ωB97M-V without VV10//ωB97X-D3(BJ) gives gaseous Rh(SiH3)(CO)2 (name: dicarbonyl(silyl)rhodium) a total dipole moment of 2.31 D.
r2SCAN on r2SCAN+rVV10 geometries predicts that a surface Ru atom (bonded to 9 Ru, and to 2 N of the adsorbate; level with the adsorbate-free surface's top heavy atom) beside intact adsorbed N2O on adsorbate-free Ru (0001) facet (adsorbed at an areal density of 0.99/nm²) (remark: at best metastable, as a reacted form is lower) has a net Bader charge of the ruthenium atom in the ground state of 0.24 e and an atoms-in-molecules (AIM) charge on Ru with the core vacancy present and its charge counted of -0.08 e.
r2SCAN on PBEsol geometries predicts that ruthenium replacing iridium at the pure edge (1/2)⟨110⟩ dislocation in Ir (Fm-3m) (1/2⟨110⟩(111) slip system, dislocation line along ⟨112⟩, one defect every 9.4 Å along the dislocation) (remark: this method missed its lab check in other metals) has a binding energy to the dislocation (positive = attractive) of 0.08 eV.
DFT-LDA predicts that antipolar orthorhombic (Pbca) ZrO2 with Co on 9.38% of the cation sites and compensating vacancies on 4.69% of the O sites (stress-free, one quasi-random Zr29Co3O61 cell) (remark: not checked against measurements; a structure wasn't relaxed in its final electronic state) has a shortest cell edge in the pseudocubic setting of 4.991 Å, a pseudocubic lattice parameter bpc, with apc ≤ bpc ≤ cpc of 5.048 Å and a longest pseudocubic lattice parameter of 5.154 Å.
scalar-relativistic PBE0 gives an isolated neutral Rb–Ag atom pair (lowest state found, referenced to the free atoms) (remark: not checked against measurements) a two-body interaction energy at 0.3 Å separation of 10399.9 eV, a two-body interaction energy at 0.35 Å separation of 7062.2 eV, a two-body interaction energy at 0.4 Å separation of 5011.7 eV, a two-body interaction energy at 0.45 Å separation of 3524.8 eV, a two-body interaction energy at 0.5 Å separation of 2542.0 eV and a two-body interaction energy at 0.6 Å separation of 1436.3 eV.
ωB97M-V//ωB97X-D3(BJ) gives the gas-phase dissociative electron attachment e⁻ + GeMe3(OMe) → GeMe2(OMe) + CH3⁻ (remark: not checked against measurements) a minimum energy thermochemically required for the reaction at 0 K of 3.36 eV.
PBE0-D3(BJ)/SMD//B3LYP-D4 gives the oxidation of the Si–Si bond in the silicon cluster model SiH2(OH)–SiH(SiH3)2 by aqueous peracetic acid (microsolvated by 3 additional H2O, c(etchant) = 1 mol/L, oxidation in multiple steps) (remark: this method missed its lab check; in ωB97M-V/SMD it lies below a neighboring minimum, so is no barrier from that side) a Gibbs free energy of the first transition state (Si-O bond formation and H transfer) relative to the separated reactants at 25 °C of 66.6 kJ mol⁻¹ and a relative Gibbs energy of TS2 (hydrogen transfer, 25 °C, separated reactants as zero) of 66.6 kJ mol⁻¹.
HSE06-D3//r2SCAN+rVV10 gives GaEt3 adsorbed on hydroxylated hexagonal La2O3(0001), with 10.0 OH per nm² (coverage 0.83 per nm², intact) (remark: not checked against measurements; one of several forms of this termination; the surface is metastable, as it has a lower form) an adsorption energy, negative when adsorption is favourable of -1.95 eV.
transition-state theory on optB88-vdW//r2SCAN+rVV10 predicts that HfI4 adsorbed on bare (111) face of copper (0.88 nm² of surface per supercell) (remark: not checked against measurements) has an Arrhenius desorption activation energy of the intact molecule at 250 °C of 1.99 eV, a log10 k_des (k_des in s⁻¹) for desorption of the intact molecule at 150 °C of -6.3, a log10 k_des (k_des in s⁻¹) for desorption of the intact molecule at 250 °C of -1.8, a log10 k_des (k_des in s⁻¹) for desorption of the intact molecule at 350 °C of 1.3 and a log10 k_des (k_des in s⁻¹) for desorption of the intact molecule at 450 °C of 3.5.
PBE0-D3(BJ)//ωB97X-D3(BJ) predicts that the gas-phase electron–ReO2F3 collision process yielding the ReO2F2⁺ fragment ion, a neutral F atom and 2 free electrons (remark: not checked against measurements) has a minimum energy thermochemically required for the reaction at 0 K of 13.36 eV.
r2SCAN ΔSCF on r2SCAN+rVV10 geometries gives a C atom (in C6H20InN3; bonded to 3 H and N; 1.5 Å above the adsorbate-free surface's top heavy atom; one of 5 alike) of reacted In(NMe2)3 (turned into C6H20InN3 (with H2 from the slab, on O)) on α-cristobalite SiO2(101) surface with 4.9 single silanol groups per nm² (adsorbed at an areal density of 0.61/nm²) (remark: its lab check passed, but had no case like this; other products may be lower) an EB(C 1s) (adsorbate-free surface E_vac = 0, calibrated to one experimental line) of 292.08 eV.
RPBE//rev-vdW-DF2 predicts that Ti(N(CH3)2)2(NH2) adsorbed on N/Ti-terminated TiN(100) (remark: the same calculation in rev-vdW-DF2 missed its lab check) has a formation energy relative to Ti(s), CH4(g), NH3(g) and H2(g) of 3.41 eV.
HSE06 on r2SCAN geometries predicts that Ca_Ga at the (111) intrinsic stacking fault in Ga1 N1 (F-43m) (in the q = -1 charge state) (remark: not checked against measurements) has a dopant segregation energy at the site closest to the fault plane, taken from the side of the polar fault with the lower dopant energy, negative values meaning segregation is favored of -0.045 eV.
r2SCAN meta-GGA gives t-HfO2:Al (P42/nmc) with 6.25% Al on the cation sublattice and 1.56% charge-compensating V_O on the O sublattice (epitaxial constraint: polar phase (001), biaxial strain 0%, orientation of lowest energy for this phase, 1 SQS, Hf30Al2O63) (remark: not checked against measurements; the tetragonal cell is distorted, and is tetragonal only on average) a calculated bandgap (counting any defect levels) of 4.8 eV.
r2SCAN on r2SCAN+rVV10 geometries predicts that a vacant O site at the 180° domain wall lying in the (010) plane of the polar o-phase (Pca2₁) of HfO2 (no sign change of the tetragonal X2⁻ mode, polar layers in register, net charge 0, defect at fractional position (0.25, 0.25, 0.25) of the nonpolar parent, O site with CN = 4, wall area 53 Å² per defect) (remark: not checked against measurements) has an E_bind (defect–wall, positive when attractive) of -0.002 eV and an abs(E_domain 1 − E_domain 2) of the defect of 0.000 eV.
scalar-relativistic CCSD(T) predicts that an isolated pair of neutral He and Xe atoms (lowest electronic state found, spin-unrestricted) (remark: less sure, as one determinant describes the pair poorly; unlike r2SCAN's) has a number of unpaired electrons (nα − nβ) at r = 0.125 Å of 0.00.
rev-vdW-DF2 predicts that an ordered monolayer of the amine C12H27N (R-NH2 → RNH2*, R = dodecyl) on bare m-WO3(001) surface (1.84 molecules/nm², 1 per cell) (remark: not checked against measurements) has a monolayer formation energy per molecule from the uncoated substrate and the vapor (negative values favorable) of -2.37 eV and a reaction energy per unit area relative to the uncoated surface and gas-phase molecules (negative = favorable) of -4.4 eV/nm².
ωB97M(2)//PBE0-D3(BJ) predicts that the gas-phase reaction Zr(NMe2)3(NiPr2) → ZrH(NMe2)3 + iPrN=CMe2 (remark: not checked against measurements) has a ΔH_298K for the reaction of 171.2 kJ mol⁻¹.
scalar-relativistic PBE0 gives an isolated neutral C–In atom pair (lowest-lying state found, central collision (b = 0), energy in the centre-of-mass frame) (remark: not checked against measurements) an internuclear separation at closest approach for E = 1000 eV of 0.4215 Å and an internuclear separation at closest approach for E = 3000 eV of 0.2694 Å.
PBE0-D3(BJ) predicts that the gas-phase reaction ZnMe(OMe) → ZnHMe + HCHO (remark: not checked against measurements) has a HTS − H_reactants at 298 K, single step of 151.6 kJ mol⁻¹ and a STS − S_reactants at 298 K and 1 bar, single step of -14 J/(mol K).
r2SCAN+rVV10 predicts that Y-substituted wurtzite GaN (16.7% cation-site substitution) ((0001) film, biaxial strain ε = +2%, one Ga40Y8N48 quasirandom cell, no domain walls) (remark: not checked against measurements) has a piezoelectric coefficient e33 of 1.73 C/m2, a piezoelectric coefficient e31 of -0.44 C/m2, a piezoelectric coefficient e15 of -0.23 C/m2 and a clamped-film piezoelectric coefficient e31,f of -1.13 C/m2.
PBE0-D3(BJ) predicts that the gas-phase reaction GeH2Br2 → GeH2Br + Br has a d_reactant(Ge-Br), leaving ligand of 2.291 Å, a sum of Wiberg-Mayer bond orders to the leaving ligand of 0.94, a reciprocal of the compliance constant of the bond that breaks of 214 N/m, a Bader charge of the leaving ligand in the reactant of -0.47 e and a De to unrelaxed fragments of 352 kJ mol⁻¹.
r2SCAN+rVV10//rev-vdW-DF2 gives Ni(cyclo[CCHCHCHCH]) adsorbed on Al/Ni-terminated NiAl(110) precovered with 1.8 Ni(Cp) per nm² (1.64 nm² cell) (remark: the same calculation in rev-vdW-DF2 missed its lab check on clean surfaces) an E_f [reference phases: Ni(s), CH4(g), H2(g)] of 7.02 eV.
harmonic transition-state theory on optB88-vdW//rev-vdW-DF2 gives the reaction Pt(CH2CHCH2)* → Pt* + CH2CHCH2* on Si-terminated PtSi(011) (axes b < a < c) (remark: the same calculation in rev-vdW-DF2 missed its lab check on barriers) a decadic logarithm of the forward rate coefficient in s⁻¹ at 200 °C of 7.2, a decadic logarithm of the forward rate coefficient in s⁻¹ at 300 °C of 8.1, a decadic logarithm of the forward rate coefficient in s⁻¹ at 400 °C of 8.7 and a log10 kb (s⁻¹ per site, unit coverages) at 300 °C of 11.8.